{"formula": "AsIn6P5", "sg": "No. 21", "case": "(001) in-plane biaxial strain of -1.2%", "xc": "GFN1-xTB (tight binding)", "V/N [Å³ per atom]": 26.6}
{"formula": "MnCoPtPd", "sg": "Pmm2", "xc": "PET-OMat-S (machine-learned potential)", "V/N [Å³ per atom]": 14.1}